First-principles data

Q: What does DD-PBE0 on HSE06 geometries give for Sc on Hf's site next to Zr on Hf's site in HfO2 [Pca21] (charge 0, spin 1/2, about C1 symmetry, nucleus: Sc with 7 O at 2.11 to 2.30 Å, part of the defect, 2.16 Å from the atom with the most spin) (remark: the electron may be partly the host's own)?
A: The atomic spin population (Voronoi partitioning) is -0.010 electrons.

Task: estimate the PBEsol on HSE06 geometries result for Rh on Si's site in 3C-SiC [F-43m] (3C polytype, charge 0, spin 1/2, about C3v symmetry, nucleus: Rh with 4 C at 1.99 to 2.03 Å, part of the defect and with the most spin).
Answer: atomic spin population (Voronoi partitioning) 0.131 electrons